DFT results

Q: What does r2SCAN give for Zn3RuBa in #74?
A: The Ba 5d projected DOS at the Fermi level (states/eV per Ba atom) is 0.48, the Ru 4d projected DOS at the Fermi level (states/eV per Ru atom) is 0.40 and the Zn 3d projected DOS at the Fermi level (states/eV per Zn atom) is 0.010.

Q: What does r2SCAN give for Ta8NiSe8 in #62?
A: The Ni 3d projected DOS at the Fermi level (states/eV per Ni atom) is 0.72, the Ta 5d projected DOS at the Fermi level (states/eV per Ta atom) is 0.72 and the Se 4p projected DOS at the Fermi level (states/eV per Se atom) is 0.13.

Task: estimate the r2SCAN result for LaRh2Ga5 in Immm.
Answer: La 5d projected DOS at the Fermi level (states/eV per La atom) 0.45, La 4f projected DOS at the Fermi level (states/eV per La atom) 0.11, Rh 4d projected DOS at the Fermi level (states/eV per Rh atom) 0.45, Ga 4s projected DOS at the Fermi level (states/eV per Ga atom) 0.034 and Ga 4p projected DOS at the Fermi level (states/eV per Ga atom) 0.27

Q: What does r2SCAN give for Ti5Ge3N in P63/mcm?
A: The Ti 3d projected DOS at the Fermi level (states/eV per Ti atom) is 0.81, the Ge 4s projected DOS at the Fermi level (states/eV per Ge atom) is 0.004, the Ge 4p projected DOS at the Fermi level (states/eV per Ge atom) is 0.084 and the N 2p projected DOS at the Fermi level (states/eV per N atom) is 0.071.

Q: What does r2SCAN give for BiGa2Ba6 in #71?
A: The Ba 5d projected DOS at the Fermi level (states/eV per Ba atom) is 0.31, the Ga 4s projected DOS at the Fermi level (states/eV per Ga atom) is 0.005, the Ga 4p projected DOS at the Fermi level (states/eV per Ga atom) is 0.57, the Bi 6s projected DOS at the Fermi level (states/eV per Bi atom) is 0.004 and the Bi 6p projected DOS at the Fermi level (states/eV per Bi atom) is 0.071.

Q: What does r²SCAN+rVV10 give for FrZnSbTe3 in Cmcm?
A: The Zn 3d projected DOS at the Fermi level (states/eV per Zn atom) is 0.00, the Sb 5s projected DOS at the Fermi level (states/eV per Sb atom) is 0.014, the Sb 5p projected DOS at the Fermi level (states/eV per Sb atom) is 0.036, the Te 5s projected DOS at the Fermi level (states/eV per Te atom) is 0.001 and the Te 5p projected DOS at the Fermi level (states/eV per Te atom) is 0.020.

Q: What does r2SCAN give for Mn4Cr3V in #47?
A: The V 3d projected DOS at the Fermi level (states/eV per V atom) is 0.24, the Cr 3d projected DOS at the Fermi level (states/eV per Cr atom) is 0.59 and the Mn 3d projected DOS at the Fermi level (states/eV per Mn atom) is 0.17.

Task: estimate the r2SCAN result for CoSbSe in #31.
Answer: Co 3d projected DOS at the Fermi level (states/eV per Co atom) 0.19, Sb 5s projected DOS at the Fermi level (states/eV per Sb atom) 0.016, Sb 5p projected DOS at the Fermi level (states/eV per Sb atom) 0.041 and Se 4p projected DOS at the Fermi level (states/eV per Se atom) 0.076

Q: What does r2SCAN give for Au2Ag8Pt in #71?
A: The Pt 5d projected DOS at the Fermi level (states/eV per Pt atom) is 0.34, the Ag 4d projected DOS at the Fermi level (states/eV per Ag atom) is 0.049 and the Au 5d projected DOS at the Fermi level (states/eV per Au atom) is 0.055.

Task: estimate the r²SCAN+rVV10 result for ScCa4Se5 in #139.
Answer: Ca 3d projected DOS at the Fermi level (states/eV per Ca atom) 0.13, Sc 3d projected DOS at the Fermi level (states/eV per Sc atom) 1.42 and Se 4p projected DOS at the Fermi level (states/eV per Se atom) 0.025

Q: What does r2SCAN give for NiBaGe3 in #63?
A: The Ba 5d projected DOS at the Fermi level (states/eV per Ba atom) is 0.21, the Ni 3d projected DOS at the Fermi level (states/eV per Ni atom) is 0.53, the Ge 4s projected DOS at the Fermi level (states/eV per Ge atom) is 0.047 and the Ge 4p projected DOS at the Fermi level (states/eV per Ge atom) is 0.36.

Task: estimate the r2SCAN result for UEuRa2O6 in #14.
Answer: Ra 6d projected DOS at the Fermi level (states/eV per Ra atom) 0.026, Eu 5d projected DOS at the Fermi level (states/eV per Eu atom) 0.002, Eu 4f projected DOS at the Fermi level (states/eV per Eu atom) 4.81, U 6d projected DOS at the Fermi level (states/eV per U atom) 0.011, U 5f projected DOS at the Fermi level (states/eV per U atom) 5.66 and O 2p projected DOS at the Fermi level (states/eV per O atom) 0.037

Task: estimate the r2SCAN result for AlZnRh2 in #51.
Answer: Rh 4d projected DOS at the Fermi level (states/eV per Rh atom) 0.40, Zn 3d projected DOS at the Fermi level (states/eV per Zn atom) 0.017 and Al 3p projected DOS at the Fermi level (states/eV per Al atom) 0.13

Q: What does r2SCAN give for CrBaS3 in #194?
A: The Ba 5d projected DOS at the Fermi level (states/eV per Ba atom) is 0.13, the Cr 3d projected DOS at the Fermi level (states/eV per Cr atom) is 0.71 and the S 3p projected DOS at the Fermi level (states/eV per S atom) is 1.07.

Task: estimate the r²SCAN+U result for AlFeSr2O6 in #225.
Answer: Sr 4d projected DOS at the Fermi level (states/eV per Sr atom) 0.003, Fe 3d projected DOS at the Fermi level (states/eV per Fe atom) 0.038, Al 3p projected DOS at the Fermi level (states/eV per Al atom) 0.001 and O 2p projected DOS at the Fermi level (states/eV per O atom) 0.098

Task: estimate the r2SCAN result for Pt6Mg5Ge in #65.
Answer: Pt 5d projected DOS at the Fermi level (states/eV per Pt atom) 0.15, Ge 4s projected DOS at the Fermi level (states/eV per Ge atom) 0.076 and Ge 4p projected DOS at the Fermi level (states/eV per Ge atom) 0.40

Q: What does r2SCAN give for Ca2IrBiN in P4/mmm?
A: The Ca 3d projected DOS at the Fermi level (states/eV per Ca atom) is 0.16, the Ir 5d projected DOS at the Fermi level (states/eV per Ir atom) is 0.71, the Bi 6s projected DOS at the Fermi level (states/eV per Bi atom) is 0.019, the Bi 6p projected DOS at the Fermi level (states/eV per Bi atom) is 0.79 and the N 2p projected DOS at the Fermi level (states/eV per N atom) is 0.25.

Task: estimate the r2SCAN result for ZnPd5 in #12.
Answer: Pd 4d projected DOS at the Fermi level (states/eV per Pd atom) 1.34 and Zn 3d projected DOS at the Fermi level (states/eV per Zn atom) 0.008

Task: estimate the r2SCAN result for Ni4TiY2Ge3 in #115.
Answer: Y 4d projected DOS at the Fermi level (states/eV per Y atom) 0.58, Ti 3d projected DOS at the Fermi level (states/eV per Ti atom) 1.15, Ni 3d projected DOS at the Fermi level (states/eV per Ni atom) 0.41, Ge 4s projected DOS at the Fermi level (states/eV per Ge atom) 0.023 and Ge 4p projected DOS at the Fermi level (states/eV per Ge atom) 0.30

Task: estimate the r2SCAN result for SnPd3Sb2 in #11.
Answer: Pd 4d projected DOS at the Fermi level (states/eV per Pd atom) 0.27, Sn 5s projected DOS at the Fermi level (states/eV per Sn atom) 0.13, Sn 5p projected DOS at the Fermi level (states/eV per Sn atom) 0.42, Sb 5s projected DOS at the Fermi level (states/eV per Sb atom) 0.076 and Sb 5p projected DOS at the Fermi level (states/eV per Sb atom) 0.47

Q: What does r2SCAN give for γ-In4Ag9?
A: The Ag 4d projected DOS at the Fermi level (states/eV per Ag atom) is 0.026, the In 5s projected DOS at the Fermi level (states/eV per In atom) is 0.060 and the In 5p projected DOS at the Fermi level (states/eV per In atom) is 0.26.

Task: estimate the r2SCAN result for MoTa2Ti2 in #12.
Answer: Ti 3d projected DOS at the Fermi level (states/eV per Ti atom) 1.18, Ta 5d projected DOS at the Fermi level (states/eV per Ta atom) 0.90 and Mo 4d projected DOS at the Fermi level (states/eV per Mo atom) 0.54

Q: What does r2SCAN give for Ba3Rh2Sn3 in Cmcm?
A: The Ba 5d projected DOS at the Fermi level (states/eV per Ba atom) is 0.48, the Rh 4d projected DOS at the Fermi level (states/eV per Rh atom) is 0.67, the Sn 5s projected DOS at the Fermi level (states/eV per Sn atom) is 0.034 and the Sn 5p projected DOS at the Fermi level (states/eV per Sn atom) is 0.70.

Task: estimate the r2SCAN result for PtYBa2O6 in #225.
Answer: Ba 5d projected DOS at the Fermi level (states/eV per Ba atom) 0.089, Y 4d projected DOS at the Fermi level (states/eV per Y atom) 0.037, Pt 5d projected DOS at the Fermi level (states/eV per Pt atom) 1.69 and O 2p projected DOS at the Fermi level (states/eV per O atom) 0.43